DFT results

* CaIrSb (Pnma): r²SCAN states at Fermi level with spin-orbit coupling 0.50 per eV per atom
* Fe3Ir intermetallic (#10): r²SCAN states at Fermi level with spin-orbit coupling 0.37 per eV per atom, cohesive energy with spin-orbit coupling 5.16 eV/atom
* Ce2WN4 (cerium tungsten nitride) (#139): r²SCAN states at Fermi level with spin-orbit coupling 0.49 per eV per atom
* ZrTi6Sb6 (zirconium titanium antimonide) (#191): r²SCAN states at Fermi level with spin-orbit coupling 0.40 per eV per atom
* MnCoIrGe (manganese cobalt iridium germanide) (#216): r²SCAN states at Fermi level with spin-orbit coupling 0.25 per eV per atom
* La2CoAu (Amm2): r²SCAN states at Fermi level with spin-orbit coupling 0.64 per eV per atom
* Hf3Ni8Cu (R3m): r²SCAN states at Fermi level with spin-orbit coupling 0.73 per eV per atom, cohesive energy with spin-orbit coupling 5.29 eV/atom
* Ni2PaO6 (nickel protactinium oxide) (#12): r2SCAN+U states at Fermi level with spin-orbit coupling 0.08 per eV per atom
* CaMgAu intermetallic (#129): r²SCAN states at Fermi level with spin-orbit coupling 0.55 per eV per atom
* Ti2AuIn intermetallic (#123): r²SCAN states at Fermi level with spin-orbit coupling 0.52 per eV per atom
* GdSiI (#164): r2SCAN+rVV10 states at Fermi level with spin-orbit coupling 0.26 per eV per atom
* Hf2RuGe2 (hafnium ruthenium germanide) (#127): r²SCAN states at Fermi level with spin-orbit coupling 0.27 per eV per atom